Calculations on TaAuZn2 (Cmmm) with DFT (PBEsol) yield an elastic-constant Debye temperature T_D of 267.0 K.
Calculations on a Na-on-Sn substitution in hexagonal SnTi3 (1 of 6 replaced) with HSE12 yield an electronic DOS in a window of about ±0.4 eV centered on the Fermi energy of 0.549 states/eV per atom.
Calculations on the (1 0 0) face of tetragonal AlTiZrSc (P4/nmm, No. 129) (film 6.2 angstroms in thickness) with r²SCAN+SOC yield a surface energy γ of 1.65 J m-2.
Calculations on a neutral In-on-Al antisite (site 2 of 2) in tetragonal Al3Ga4InP8 (P-4m2, No. 115) (32-atom supercell) with DFT (r2SCAN) yield a calculated maximum bandgap in the neighbourhood of the Fermi energy of 1.752 eV and a calculated HOMO-LUMO gap of 1.752 eV.
With hybrid DFT (HSE06), we obtain for the (1 0 0) face of tetragonal CoCaSb2 (P4/nmm, No. 129) (film 8.5 angstroms in thickness) an electronic DOS in a window of about ±0.2 eV centered on the Fermi energy of 0.250 states/eV per atom, a spin polarization near E_F of 10.08 % and a highest spin magnetic moment among all atomic sites of 2.000 μ_B.
With DFT (LDA), we obtain for a neutral N interstitial in monoclinic Ca3Li4Si2N6 (C2/m, No. 12) (30-atom supercell) a net magnetic moment of the simulation cell (spin only) of 1 μ_B and a highest spin magnetic moment among all atomic sites of 0.264 μ_B.
Calculations on the (1 1 0) face of β-Co2As2O7 (film 14.9 angstroms in thickness) with DFT (r2SCAN) yield a surface energy γ of 0.46 J m-2.
With DFT (r2SCAN), we obtain for ScTiHf2Pd12 (I4/mmm) a formation energy from the elements of -0.86 eV per atom.
With DFT (r2SCAN), we obtain for the (0 1 0) face of orthorhombic NiCu2O3 (Pmmn, No. 59) (film 14.0 angstroms in thickness) (remark: not the ground state; doubtful: it includes the strain energy of another functional's geometry) a surface energy γ of 1.27 J m-2.
With HSE12s, we obtain for the (1 0 0) face of tetragonal SnPdAu2 (I-4m2, No. 119) (film 6.1 angstroms in thickness) (remark: doubtful) an electronic DOS in a window of about ±0.2 eV centered on the Fermi energy of 0.318 states/eV per atom.
Calculations on BaPtO3 (P63mc) with DFT (PBEsol) yield a volume per atom of 15.4 Å³ per atom.
Calculations on monoclinic In3AlSc4Y2N10 (C2, No. 5) with SevenNet-0 (machine-learned potential) yield a transverse acoustic velocity v_T in polycrystalline form of 3.738 km/s and an elastic-constant Debye temperature T_D of 537.4 K.